Computed values

* copper (#225), Co_Cu-H_i pair, supercell of 108 sites, pair distance 3.99 Å, 1 shared host neighbour, H with 6 neighbouring Cu: r²SCAN (remark: a lower filling of the d orbitals may be missing) magnetic moment on the Co atom 1.87 Bohr magnetons, magnetic moment on the H atom 0.00 Bohr magnetons